Computed values

DFT (r2SCAN) gives Ni at the Σ7 (0001) twist grain boundary in hcp Ru (substituting for Ru, 0.75 solute atoms per nm²) a shortest Ni-Ru distance of 2.44 Å, a Bader charge of the Ni solute of 0.00 e and an expansion normal to the boundary, relative to the clean one of -0.01 Å.